First-principles data

- intermetallic WPd₇Pt (Imm2): EAM (force field) average volume per atom 15.1 Å³/atom
- HfIrAl5 (P4/mmm), Ta substituting for Hf, 1 in 4: r2SCAN+SOC electronic density of states near the Fermi level (within about 0.4 eV) 0.340 states/eV per atom
- tetragonal CrB (I4₁/amd), (100) face, 5.8 Å film: PBEsol+DMFT calculated Eg 0.00 eV [expt.: bulk CrB (orthorhombic, Bf type, Cmcm): band gap = 0 eV (metallic, no gap)]
- tantalum niobium selenide TaNb₃Se₈ (Imm2): r2SCAN+D3(BJ) average nearest-neighbor distance around Nb (CN = 6) 2.598 Å
- zirconium selenide ZrSe₂ (P4/nmm), bismuth dopant on a selenium site (BiSe) (8-fold site), 1 in 16: r2SCAN meta-GGA unit-cell parameter a 4.272 Å, c-axis length 7.267 Å, average bond length at the dopant site (8 nearest neighbors) 3.001 Å, atomic volume change ΔΩ/Ω0 1.281 %
- intermetallic GdGa₂ (P6/mmm): HSE06 hybrid DFT calculated Eg 0.00 eV
- strontium ruthenium oxide SrRuO₃ (R-3m): DFT (PBEsol) enthalpy of formation -1.89 eV atom⁻¹
- intermetallic NbW₂Mo (Fm-3m), tantalum dopant on a niobium site (TaNb), 25% Ta: WC electronic density of states near the Fermi level (within about 0.4 eV) 0.445 states/eV per atom